## amorphous InGaZnO4 (cooled at 3 K/ps), In atom (bonded to 5 O; 2.18 Å from the defect) at an O vacancy holding one H (charge +1; as H on metal; the missing O was bonded to 2 In, 1 Ga and 1 Zn; nearest metals Ga at 1.6 Å, Zn at 2.0 Å, In at 2.2 Å, In at 2.6 Å and Zn at 3.3 Å)
DFT-r2SCAN results
remark: such values missed their lab check, which had only other elements; a learned potential made the glass
¹¹⁵In quadrupolar coupling constant C_Q: 212 MHz
EFG tensor asymmetry: 0.64